Calculated properties

Crystal & Symmetry & Method & Result \\
\hline
Ti6AsN4 & Cmcm & r2SCAN meta-GGA & abs. cross section per particle volume (small sphere in water, 400–700 nm) 20 μm²/μm³; abs. cross section per particle volume (small sphere in water, 700–1350 nm) 4.6 μm²/μm³ \\
NbIBr$_{3}$ & Immm & r2SCAN+rVV10 shifted to the HSE06 gap & refractive index along the a axis at 589 nm 3.22; index of refraction along b at a wavelength of 589 nm 3.30; real part of the refractive index for E ∥ c at 589 nm 2.63 \\